DFT results

Calculations on SrPb4SeS4 in Imm2 with DFT-HSE06 yield a reciprocal of the direction-averaged inverse hole effective mass of 0.226 m0, a highest phonon frequency at q = 0 for the cell used in the calculation of 235.7 cm-1 and an enthalpy of mixing ΔH_mix from the Immm end members SrPb4Se5 and SrPb4S5 of -0.366 meV/atom. With DFT-r2SCAN, we obtain for CsAuTe2Se in C2/c a reciprocal of the direction-averaged inverse hole effective mass of 0.472 m0, a highest phonon frequency at q = 0 for the cell used in the calculation of 189.3 cm-1 and an enthalpy of mixing ΔH_mix from the C2/c end members CsAuSe3 and CsAuTe3 of 10.39 meV/atom. With vdW-DF2, we obtain for Na2ThBr3Cl3 in P31m (remark: doubtful) a reciprocal of the direction-averaged inverse hole effective mass of 2.492 m0. Calculations on Ca2In3GaTe8 in Pm with DFT (LDA) yield a reciprocal of the direction-averaged inverse hole effective mass of 0.487 m0. Calculations on Li3ClI2 in Imm2 with DFT-PBEsol yield a reciprocal of the direction-averaged inverse hole effective mass of 1.050 m0, a Hill shear modulus of 5.90 GPa, an isotropic Young's modulus in the Voigt–Reuss–Hill (VRH) scheme of 16.00 GPa, a Voigt-Reuss-Hill Poisson ratio ν_VRH of 0.356 and a polycrystalline P-wave velocity of 2.904 km/s. Calculations on ScInAl2N4 in P-4m2 with TASK yield a reciprocal of the direction-averaged inverse hole effective mass of 1.008 m0. With DFT-PBEsol, we obtain for Cu3ScAl2O6 in C2/m (remark: doubtful) a reciprocal of the direction-averaged inverse hole effective mass of 3.433 m0. With DFT-r2SCAN, we obtain for KO3At in R3c a reciprocal of the direction-averaged inverse hole effective mass of 0.320 m0. Calculations on Cs2PdTe2 in Immm with DFT-PBEsol yield a reciprocal of the direction-averaged inverse hole effective mass of 0.624 m0. With DFT-r2SCAN, we obtain for ordered Ge0.3Si0.7 in I-4m2 a reciprocal of the direction-averaged inverse hole effective mass of 0.191 m0. With MS-B86bl, we obtain for GaVO4 (gallium vanadate) in Cmcm a reciprocal of the direction-averaged inverse hole effective mass of 1.889 m0. Calculations on Ag4OSe in P4mm with DFT-PBEsol (remark: doubtful: the gap is so narrow that the bands may be inverted) yield a reciprocal of the direction-averaged inverse hole effective mass of 0.453 m0. With DFT-r2SCAN, we obtain for CaZn2Ga2N4 in Cm a reciprocal of the direction-averaged inverse hole effective mass of 0.506 m0. Calculations on Ba2Ca2SbTe2Cl in I4/mmm with AM05 yield a reciprocal of the direction-averaged inverse hole effective mass of 0.340 m0. Calculations on Al2PbBr6 in R3 with r²SCAN+D3(BJ) yield a reciprocal of the direction-averaged inverse hole effective mass of 1.288 m0. With DFT-r2SCAN, we obtain for ordered Mg0.5Hg0.5S in P3m1 a reciprocal of the direction-averaged inverse hole effective mass of 0.390 m0 and an energy per atom referenced to the P-4m2 structure of 3.66 meV/atom. With DFT-r2SCAN, we obtain for SiGe3N4O2 in P1 a reciprocal of the direction-averaged inverse hole effective mass of 1.641 m0, a highest phonon frequency at q = 0 for the cell used in the calculation of 959.3 cm-1 and an enthalpy of mixing ΔH_mix from the Cc end members Ge2N2O and Si2N2O of -4.390 meV/atom. Calculations on Fr2LuAgBr6 in Fm-3m with rVV10 yield a reciprocal of the direction-averaged inverse hole effective mass of 0.657 m0. Calculations on TiSi3C4 in R3m with DFT-PBEsol yield a reciprocal of the direction-averaged inverse hole effective mass of 0.732 m0, a Hill shear modulus of 85.13 GPa, an isotropic Young's modulus in the Voigt–Reuss–Hill (VRH) scheme of 224.3 GPa, a C11 of 413.6 GPa and a C12 of 113.9 GPa. With DFT (LDA), we obtain for Mg2Cd3Se2Te3 in Imm2 a reciprocal of the direction-averaged inverse hole effective mass of 0.235 m0. Calculations on KRbLaYTeS3 in Pm with DFT-PBEsol yield a reciprocal of the direction-averaged inverse hole effective mass of 0.495 m0, a Hill shear modulus of 21.01 GPa, an isotropic Young's modulus in the Voigt–Reuss–Hill (VRH) scheme of 52.86 GPa, a highest phonon frequency at q = 0 for the cell used in the calculation of 244.1 cm-1, an enthalpy of mixing ΔH_mix from the P2/m end members KRbLaYTe4 and KRbLaYS4 of 14.97 meV/atom and a Voigt-Reuss-Hill Poisson ratio ν_VRH of 0.258. Calculations on CsNdO2 in R-3m with r²SCAN+SOC (remark: doubtful) yield a reciprocal of the direction-averaged inverse hole effective mass of 2.704 m0. Calculations on Cs2VOF5 in I4mm with DFT-r2SCAN (remark: doubtful) yield a reciprocal of the direction-averaged inverse hole effective mass of 7.071 m0. Calculations on SrPdF6 in Fm-3m with DFT (LDA) (remark: doubtful) yield a reciprocal of the direction-averaged inverse hole effective mass of 5.043 m0.